DFT results

Formula & Space group & Method & Remark & Result & lab value \\
\hline
B3AlP4 & Amm2 & PBEsol & - & compression modulus 133 GPa & - \\
Al$_{4}$Ag$_{2}$PtIr & P4mm, #99 & r2SCAN & - & lattice parameter along the a axis 2.910 Å; c-axis length 14.29 Å; mass density 9.756 g/cc; average nearest-neighbour interatomic distance 2.685 Å; minimum first-shell coordination distance d$_{min}$ of Al 2.582 Å; longest center-to-vertex distance in the Al coordination polyhedron 3.153 Å & - \\
CrMo2O8 & P-3m1 & r2SCAN+SOC & - & density of states within about 0.4 eV of the Fermi energy 0.298 states/eV per atom; largest atomic spin magnetic moment 2.022 μ_B; magnitude of the largest atomic orbital magnetic moment 0.052 μ_B & - \\
beta-HgS & F-43m & vdW-DF3-opt2 & doubtful: it includes the strain energy of another functional's geometry & enthalpy of formation -0.21 eV atom⁻¹ & formation enthalpy = -54 kJ/mol, or -0.28 eV/atom (β, cubic) \\
CuAgTlAlS4 & I-4 & mBJ & - & direction-averaged hole mass m$_{h}$ (harmonic mean) 0.977 m0 & - \\
NbTiF$_{6}$ & Fm-3m, #225 & r2SCAN & - & calculated E$_{g}$ 0.00 eV & - \\
Nb3Mo5 & Imm2 & PBEsol & - & calculated E$_{g}$ 0.00 eV & - \\
AlCuPt & Imma, #74 & LAK & - & calculated E$_{g}$ 0.00 eV & - \\